compound, system, functional, remark, molecular adsorption energy (negative if bound) [eV]
bare W(110), "bis(ethylcyclopentadienyl)ruthenium adsorbed on a full inhibitor layer of acetic acid (bound by AcOH → C2H3O2* + ½ H2; 7.4 per nm²), less one molecule per cell,, 1.48 nm² cell", r2SCAN+rVV10, not checked against measurements, -0.46
amorphous HfO2 film surface with an areal OH density of 6.7/nm², "tricarbonyl(trimethylenemethane)ruthenium adsorbed on a full inhibitor layer of butylphosphonic acid (bound by BuPO3H2 + OH* → PC4H10O3* + H2O; 3.3 per nm²), 1.19 nm² cell", r2SCAN+rVV10, not checked against measurements; one patch of a glass that a learned potential made, -0.59